Simulation summary

1. chalcopyrite copper gallium diselenide, structure from r2SCAN relaxation: an optimally tuned hybrid with spin-orbit coupling computed band gap 1.39 eV [observed: band gap 1.6 eV]